Calculated properties

Formula  Symmetry  Case  Functional  Calculated electronic band gap [eV]
TiMnFePt  Pmmm, #47  uniaxial [001] strain of +1.2%  AM05  0.00